| Compound | Symmetry | System | Theory | Remark | ΔE$_{sub}$ [eV] |
|---|---|---|---|---|---|
| Mo3TlTe3 | P63/m | In substituting for Tl, 1 in 4 | DFT-PBE | doubtful: it includes the strain energy of another functional's geometry | 0.31 |